DFT results

## Cl6KNpPb in P-31c, no. 163
HSE results
calculated least direct gap: 3.81 eV